Simulation summary

An O atom (bonded to 2 In, 1 Ga and 1 Zn; 2.68 Å from the defect) at an O vacancy (charge +2; the missing O was bonded to 2 In, 1 Ga and 1 Zn; nearest metals In at 2.0 Å, Zn at 2.2 Å, Ga at 2.3 Å, In at 2.7 Å and Zn at 3.3 Å) in amorphous 1:3:6 indium-gallium-zinc oxide was studied in r2SCAN meta-GGA (remark: such values missed their lab check; a learned potential made the glass; includes a lasting rearrangement of the glass), where its C_Q (e²qQ/h) of ¹⁷O equals -2.91 MHz and its electric-field-gradient (EFG) asymmetry η equals 0.78. An O atom (bonded to 3 In; 3.55 Å from the defect) at an O vacancy (charge 0; the missing O was bonded to 3 In and 1 Zn; nearest metals In at 1.9 Å, In at 2.0 Å, In at 2.4 Å, Zn at 2.7 Å and Ga at 3.6 Å) in amorphous 4:1:1 indium-gallium-zinc oxide was studied in r2SCAN meta-GGA (remark: such values missed their lab check; a learned potential made the glass; it may ionize in a larger cell; the sign means little, as η is near 1), where its C_Q (e²qQ/h) of ¹⁷O equals 4.94 MHz and its electric-field-gradient (EFG) asymmetry η equals 0.93. Within r2SCAN with semicore states, an O atom (bonded to 3 In and 2 Zn at 2.04 to 2.56 Å) in In-Zn-O in the amorphous phase (In:Zn at. ratio 1:3) (defect-free, quenched sample 4) (remark: such values missed their lab check; a learned potential made the glass) is found to have a C_Q (e²qQ/h) of ¹⁷O of 1.07 MHz. An O atom (bonded to 1 In, 1 Ga and 2 Zn; 2.80 Å from the defect) at an O vacancy holding two H (charge +2; as one H on metal and a hydroxyl; the missing O was bonded to 2 In, 1 Ga and 1 Zn; nearest metals Zn at 1.9 Å, In at 2.2 Å, Ga at 2.4 Å, In at 2.6 Å and Zn at 3.2 Å) in amorphous 2:1:2 indium-gallium-zinc oxide was studied in LAK on r2SCAN geometries (remark: such values missed their lab check; a learned potential made the glass), where its C_Q (e²qQ/h) of ¹⁷O equals -1.67 MHz. An O atom (bonded to 2 In and 2 Zn; 3.42 Å from the defect) at an O vacancy holding one H (charge -1; as H on metal; the missing O was bonded to 2 In and 2 Zn; nearest metals In at 1.6 Å, In at 1.9 Å, In at 2.5 Å, Zn at 2.5 Å and Zn at 2.8 Å) in amorphous In-Ga-Zn oxide (In:Ga:Zn = 5:1:6) was studied in r2SCAN meta-GGA (remark: such values missed their lab check; a learned potential made the glass; it may ionize in a larger cell; metals trap two of the electrons, and in HSE06 such forms are almost never as stable as charge +1; includes a lasting rearrangement of the glass), where its C_Q (e²qQ/h) of ¹⁷O equals 3.81 MHz and its electric-field-gradient (EFG) asymmetry η equals 0.33. Within r2SCAN meta-GGA, an O atom (bonded to 1 In, 1 Ga and 2 Zn; to 1 In and 2 Zn without the defect; 3.63 Å from the defect) at interstitial H (charge +1; as a hydroxyl; nearest metals In at 2.5 Å, Zn at 2.5 Å, Zn at 2.5 Å, Ga at 2.7 Å and Ga at 3.0 Å) in amorphous In-Ga-Zn oxide (In:Ga:Zn = 3:1:2) (remark: such values missed their lab check; a learned potential made the glass) is found to have a C_Q (e²qQ/h) of ¹⁷O of -3.35 MHz and an electric-field-gradient (EFG) asymmetry η of 0.80. Within LAK on r2SCAN geometries, an O atom (bonded to 1 In, 1 Ga and 1 Zn; 3.92 Å from the defect) at an O vacancy (charge +2; the missing O was bonded to 2 Ga and 1 Zn; nearest metals Zn at 2.2 Å, Ga at 2.3 Å, Ga at 2.3 Å, Ga at 3.0 Å and Ga at 3.2 Å) in amorphous 1:2:1 indium-gallium-zinc oxide (remark: such values missed their lab check; a learned potential made the glass) is found to have a C_Q (e²qQ/h) of ¹⁷O of 4.16 MHz. Within r2SCAN meta-GGA, an O atom (bonded to 4 In; 3.28 Å from the defect) at interstitial H (charge +1; as a hydroxyl; nearest metals In at 2.6 Å, Zn at 2.6 Å, In at 2.7 Å, In at 3.1 Å and In at 3.2 Å) in In-Zn-O in the amorphous phase (In:Zn at. ratio 2:1) (remark: such values missed their lab check; a learned potential made the glass; includes a lasting rearrangement of the glass) is found to have a C_Q (e²qQ/h) of ¹⁷O of -3.05 MHz and an electric-field-gradient (EFG) asymmetry η of 0.66.